Computed values

We ran r²SCAN on In2GaSbP2 [C2/m] and found that its mean distance from P to its 6 nearest neighbours is 2.726 Å. When SnZrCa2P4 [P2/m] is calculated with r²SCAN, the mean distance from P to its 6 nearest neighbours is 2.809 Å. When Sc4AsP2S [Cmmm] is calculated with r²SCAN, the mean distance from P to its 6 nearest neighbours is 2.665 Å. When ordered YAs0.5P0.25Sb0.25 [Cmmm] is calculated with r²SCAN, the mean distance from P to its 6 nearest neighbours is 2.855 Å.